DFT results

r2SCAN+U predicts that monoclinic Fe₄O₅ (C2/m) has a net spin moment of 0.0 μ_B/atom.

a learned potential, harmonic, on a structure that the potential relaxed and DFT didn't predicts that tetragonal K₂CdSiS₄ (I4̄2m) has a lowest Γ-point optical phonon frequency from a machine-learned potential (negative if imaginary) of 80 1/cm, a highest zone-centre mode wavenumber from an ML force field neglecting LO/TO splitting of 510 1/cm, a phonon ω_min over cell-doubling q (ML potential, < 0 if imaginary) of 34 1/cm, an imaginary soft-mode frequency from an ML potential (most negative value, 0 if none) of 0 1/cm, a maximum phonon frequency (machine-learning potential) of 556 1/cm and an average vibrational frequency calculated with a machine-learned force field of 213 1/cm.